Simulation summary

* alpha-quartz SiO2 [P3221], Al on Si's site next to As on Si's site, charge 0, atom: O with 1 As at 1.64 Å and 1 Al at 1.81 Å, 1.6 Å from the defect: DFT-r2SCAN QTAIM atomic charge of O in the ground state -1.25 e, change in O Bader charge relative to the perfect crystal 0.37 e
* a-Al2O3 functionalized with OH at 7.2 groups/nm², surface O atom (bonded to H and Al, and to Al of the adsorbate; 0.1 Å below the adsorbate-free surface's top heavy atom) beside intact adsorbed AlCl3, adsorbate coverage of 0.90 per nm²: r2SCAN on r2SCAN+rVV10 geometries (remark: one small patch, and a learned potential made the glass; the surface is metastable, as it has a lower form; a bond of the surface opens) Q_Bader of O (ground state) -1.52 e, Bader charge on O in the core-hole state, including the charge of the hole -0.93 e
* m-hafnium oxide, palladium substituting for hafnium, charge -2, atom: O with 3 Hf at 2.03 to 2.15 Å, 3.1 Å from the defect: DFT-r2SCAN QTAIM atomic charge of O in the ground state -1.30 e, change in O Bader charge relative to the perfect crystal 0.05 e